Computed values

| Compound | Space group | Case | Functional | Remark | Atomic volume [Å³ per atom] |
|---|---|---|---|---|---|
| MgCdHg2Se4 | P3m1 | - | MACE-MPA-0 (machine-learned potential) | - | 29.9 |
| Ba5Mg6 | P-6m2 | - | DFT (PBEsol) | - | 38.1 |
| HfTiSnS6 | R-3 | R-3 order with 0% unlike pairs | MACE-MPA-0+D3(BJ) (machine-learned potential) | doubtful: it relaxed to a cell whose proportions differ from the given one's by over 8% | 20.8 |
| ordered In0.5Ga0.5Sb0.5As0.5 | Cm | at 2 GPa | DFT (r2SCAN) | - | 27.8 |